Computed values

compound	symmetry	observed	method	result
orthorhombic BaCu2Te2	Pnma, #62	-	r²SCAN, of the electrons alone, at long wavelengths	refractive index 3.214; birefringence 0.201
orthorhombic BiBO	-	BiB3O6 (C2): refractive index 1.7806 (at 589 nm, least principal value)	HSE06, of the electrons alone, at long wavelengths	refractive index 1.994; birefringence 0.051
cubic rubidium metaborate	Fd-3m, #227	-	LDA, of the electrons alone	refractive index 1.853; birefringence 0.000
monoclinic Li2BAsO4	Cc, #9	-	r²SCAN, of the electrons alone, at long wavelengths	refractive index 1.581; birefringence 0.165
marcasite-type ruthenium ditelluride	Pnnm, #58	-	r²SCAN, of the electrons alone, at long wavelengths	refractive index 4.208; birefringence 0.434
orthorhombic Pb2MgF6	Aea2, #41	-	r²SCAN, of the electrons alone, at long wavelengths	refractive index 1.757; birefringence 0.049
tetragonal NaGaS2	I4/mcm, #140	-	r²SCAN, of the electrons alone, at long wavelengths	refractive index 2.201; birefringence 0.282
cubic Ba2LuPaO6	Fm-3m, #225	-	r²SCAN, of the electrons alone, at long wavelengths	refractive index 2.030; birefringence 0.000
orthorhombic rubidium tantalate	Amm2, #38	-	r²SCAN, of the electrons alone, at long wavelengths	refractive index 2.187; birefringence 0.085
orthorhombic CsLuF4	Cmcm, #63	-	r²SCAN, of the electrons alone, at long wavelengths	refractive index 1.442; birefringence 0.019
monoclinic BeTh(BO3)2	C2/c, #15	-	r²SCAN, of the electrons alone, at long wavelengths	refractive index 1.854; birefringence 0.085
tetragonal NaSrN	P4/nmm, #129	-	r²SCAN, of the electrons alone, at long wavelengths	refractive index 2.513; birefringence 0.085
trigonal molybdic oxide	P31c, #159	MoO3 (Pnma): refractive index 2.3	r²SCAN, of the electrons alone	refractive index 2.191; birefringence 0.246
orthorhombic CsHfF5	Cmm2, #35	-	r²SCAN, of the electrons alone, at long wavelengths	refractive index 1.517; birefringence 0.045
rhombohedral Ba3SnS4	R3m, #160	-	r²SCAN, of the electrons alone, at long wavelengths	refractive index 2.291; birefringence 0.022
K3Bi2(PO4)3	C2/c	-	r²SCAN, of the electrons alone, at long wavelengths	refractive index 1.796; birefringence 0.049
SrBiO2Cl	Cmcm	-	r²SCAN, of the electrons alone, at long wavelengths	refractive index 1.970; birefringence 0.167
monoclinic Pb2CdO2Cl2	C2/m, #12	-	r²SCAN, of the electrons alone, at long wavelengths	refractive index 2.124; birefringence 0.101
LuAsO4	Cmcm	-	r²SCAN, of the electrons alone, at long wavelengths	refractive index 1.780; birefringence 0.018
tetragonal Tl2BaF4	I4/mmm, #139	-	r²SCAN, of the electrons alone, at long wavelengths	refractive index 1.791; birefringence 0.099
CsKSc2O4	Pm	-	r²SCAN, of the electrons alone, at long wavelengths	refractive index 1.975; birefringence 0.095
tetragonal KAlSi2O6	I4_1/a, #88	refractive index 1.51 (leucite, at 589 nm, birefringent), size of the birefringence 0.001 (leucite, single crystal, at 589 nm)	r²SCAN, of the electrons alone, at long wavelengths	refractive index 1.514; birefringence 0.003
tetragonal Cs2HgF4	I4/mmm, #139	-	r²SCAN, of the electrons alone, at long wavelengths	refractive index 1.597; birefringence 0.025
NaV2ReO9	P4/n	-	r²SCAN, of the electrons alone, at long wavelengths	refractive index 1.908; birefringence 0.302
rhombohedral NaNbMoO6	R3, #146	-	r²SCAN, of the electrons alone, at long wavelengths	refractive index 2.257; birefringence 0.156
hexagonal RbNbS2	P6_3/mmc, #194	-	r²SCAN, of the electrons alone	refractive index 3.232
monoclinic NaSbP2S6	P2_1, #4	-	r²SCAN, of the electrons alone, at long wavelengths	refractive index 2.334; birefringence 0.125
tetragonal NaTlS2	I4/mcm, #140	-	r²SCAN, of the electrons alone, at long wavelengths	refractive index 2.535; birefringence 0.531
orthorhombic NaIOF2	Cmc2_1, #36	-	r²SCAN, of the electrons alone, at long wavelengths	refractive index 1.714; birefringence 0.462
hexagonal sodium antimonide	-	-	r²SCAN, of the electrons alone	refractive index 2.662; birefringence 0.026
monoclinic Na4SnO3	Cc, #9	-	r²SCAN, of the electrons alone, at long wavelengths	refractive index 1.867; birefringence 0.047
monoclinic BaCa2PN	Cc, #9	-	r²SCAN, of the electrons alone, at long wavelengths	refractive index 2.623; birefringence 0.092